Computed values

Task: estimate the DFT (PBEsol) result for the barium lanthanum bismuth oxide Ba2LaBiO6 (R-3).
Answer: crystal density 7.122 g/cm3, mean nearest-neighbour (NN) spacing 2.253 angstrom, lattice parameter a 6.233 angstrom, c 14.94 angstrom and mean distance d_avg of the 6 nearest atoms from the La site 2.346 angstrom

Q: What does BEEF-vdW give for the magnesium zinc oxide Mg2ZnO3 (Cmc21)?
A: The ΔE_mix vs. P63mc ZnO and P63mc MgO is -5.686 meV atom⁻¹.

Task: estimate the DFT (PBEsol) result for the potassium copper iridium hydride K2CuIrH6 (P-3m1) (+1% biaxial strain in the (0001) plane).
Answer: calculated energy gap 1.7 eV

Q: What does r2SCAN meta-GGA give for NaLiSnF6 (P312)?
A: The crystal density is 4.025 g/cm3, the mean nearest-neighbour (NN) spacing is 2.017 angstrom, the lattice parameter a is 5.176 angstrom, the c is 4.670 angstrom and the mean distance d_avg of the 6 nearest atoms from the Sn site is 1.980 angstrom.

Q: What does DFT (PBEsol) give for the molybdenum nitride Mo3N (R-3c)?
A: The E_form is -0.3 eV/atom.

Q: What does rVV10 give for CaMnBr5Cl (P1) (remark: without LO-TO splitting)?
A: The highest optical phonon frequency at Γ is 292 1/cm.

Q: What does DFT (PBEsol) give for the cadmium bismuth lead oxide CdBi2PbO6 (R3)?
A: The G_VRH is 24.44 GPa, the E_VRH is 67.06 GPa, the single-crystal elastic constant C11 is 157.6 GPa, the single-crystal elastic constant C12 is 116.0 GPa and the single-crystal elastic constant C13 is 53.27 GPa.

Q: What does DFT-LDA give for SiGeS2Se2 (P1)?
A: The mean atomic volume is 23 A^3/atom.